| Compound | Space group | Theory | Remark | K0 [GPa] |
|---|---|---|---|---|
| Zr6CSb | R-3, No. 148 | DFT-HSE06 | - | 117 |
| Zr3Ge3Ta2C2 | Fmmm, No. 69 | DFT-PBEsol | - | 137 |
| RbNaLiSb | R3m, No. 160 | DFT-PBEsol | - | 14 |
| Zn2Ni3As | R-3m, No. 166 | DFT-PBEsol | - | 161 |
| Ti3V3C4Si2 | P3m1, No. 156 | DFT-PBEsol | - | 217 |
| Mg3AlB8 | P6/mmm, No. 191 | DFT-HSE06 | - | 165 |
| LiCd2InSe4 | I-42m, No. 121 | DFT-PBEsol | - | 41 |
| TiRu3 | Pm-3m, No. 221 | DFT-PBEsol | - | 276 |
| RbSbTe2 | R-3m, No. 166 | DFT-PBEsol | - | 28 |
| ordered Mg0.5Zn0.5Sr | P4/mmm, No. 123 | MACE-MPA-0 (machine-learned potential) | - | 25 |
| CsBC | P-6m2 | PET-OMAD-S (machine-learned potential) | - | 121 |
| antifluorite Na2Se | Fm-3m, No. 225 | DFT (LDA) | - | 29 |
| Zn2As3Br | C2/c, No. 15 | DFT-PBEsol | - | 47 |
| MgAgSn | F-43m | PET-OMat-S (machine-learned potential) | - | 53 |
| Ca3Al4Sn2 | P-62m, No. 189 | MACE-MPA-0 (machine-learned potential) | - | 46 |
| ZrNbC | P-62m, No. 189 | PET-OMat-S (machine-learned potential) | - | 194 |
| PbMgC2O6 | R-3, No. 148 | BLYP | - | 77 |
| InMgF3 | Pm-3m | PET-MAD-S 1.6 (machine-learned potential) | - | 72 |
| HfTaCS | P-6m2, No. 187 | DFT-PBEsol | - | 210 |
| ordered Cs0.75K0.25HS | R3m, No. 160 | DFT-PBEsol | - | 12 |
| BaSrSnTe3 | C2/m, No. 12 | MACE-MPA-0 (machine-learned potential) | - | 27 |
| ZrPd4Pt4 | Cm, No. 8 | DFT-PBEsol | - | 232 |
| VCuAl2 | P4/mmm, No. 123 | DFT-PBEsol | - | 144 |
| Zr2VMo2 | R-3m | DFT-PBEsol | - | 158 |
| CaLaInSn | F-43m, No. 216 | DFT-PBEsol | - | 47 |
| PbZnS2 | R-3m, No. 166 | DFT-PBEsol | - | 76 |
| SrMg3O4 | Cmmm, No. 65 | PET-OMAD-S (machine-learned potential) | - | 130 |
| ordered HgS0.25Se0.25Te0.5 | I-42m, No. 121 | DFT-PBEsol | - | 48 |
| ordered CuIn0.5Ga0.5S2 | I-4, No. 82 | DFT-r2SCAN | - | 79 |
| ordered In0.25Ga0.25Al0.5Sb | Cm, No. 8 | MACE-MPA-0 (machine-learned potential) | - | 48 |
| LuScCCl2 | P2/m, No. 10 | rVV10 | doubtful: it relaxed to a cell whose proportions differ from the given one's by over 8% | 48 |
| NbCu | P4/mmm | PET-OMat-S (machine-learned potential) | - | 138 |